DFT results

cubic diamond (C), substitutional Nb impurity, charge -1, spin 1, about Td symmetry, nucleus: C with 4 C at 1.52 to 1.55 Å, 3.94 Å from the atom with the most spin, mean of 12 alike / HSE / principal ¹³C hyperfine value (smallest in size) 0.93 MHz / principal ¹³C hyperfine value (middle in size) 0.95 MHz / principal ¹³C hyperfine value (largest in size) 2.24 MHz / core-polarization part of the isotropic ¹³C hyperfine coupling -0.20 MHz
4H-SiC in P63mc, S on C's site next to a vacancy of Si, 4H polytype, charge -1, spin 1/2, on the hexagonal site of C and the quasi-cubic site of Si, about C1 symmetry, nucleus: C with 4 Si at 1.87 to 1.91 Å, 2.91 Å from the atom with the most spin / HSE / principal ¹³C hyperfine value (smallest in size) 13.1 MHz / principal ¹³C hyperfine value (middle in size) 13.2 MHz / principal ¹³C hyperfine value (largest in size) 27.8 MHz / core-polarization part of the isotropic ¹³C hyperfine coupling -4.93 MHz